{"formula": "HHf2N5Zr2", "sg": "C2", "xc": "PBEsol", "incompressibility [GPa]": 221}
{"formula": "Au3NbTe4", "sg": "P-43m", "xc": "r²SCAN+rVV10", "incompressibility [GPa]": 34}
{"formula": "O6Si2Ti", "sg": "C2/m", "xc": "r²SCAN", "incompressibility [GPa]": 87}
{"formula": "AlMg2NbO6", "sg": "R3", "xc": "r²SCAN", "incompressibility [GPa]": 176}
{"formula": "GdLi3N2", "sg": "Ia-3", "xc": "r²SCAN+rVV10", "incompressibility [GPa]": 84}
{"formula": "Ac7Ca14I28NP6", "sg": "P3", "xc": "r²SCAN", "incompressibility [GPa]": 12}
{"formula": "Ni2GaAl", "sg": "P4/mmm", "xc": "PBEsol", "incompressibility [GPa]": 177}
{"formula": "Bi2PtSr3", "sg": "Pnma", "xc": "r²SCAN+rVV10", "incompressibility [GPa]": 39}